Q: What does LAK on r²SCAN geometries give for an O atom (bonded to 2 In and 1 Zn; 2.51 Å from the defect) at interstitial H (charge -1; as H on metal; nearest metals In at 1.9 Å, Zn at 1.9 Å, In at 2.3 Å, Ga at 3.1 Å and In at 3.3 Å) in underdense amorphous InGaZnO4 of density 4.75 g/cm³ (remark: such values missed their lab check; a learned potential made the glass; usually not the lowest form at this charge; includes a lasting rearrangement of the glass)?
A: The oxygen-17 quadrupolar coupling C_Q is 3.54 MHz.